First-principles data

We ran RPBE//rev-vdW-DF2 on the elementary step CCN* + * → C2* + N* on Ru(0001) (remark: not checked against measurements) and found that its energy change of the surface reaction, each species adsorbed on its own is -0.44 eV.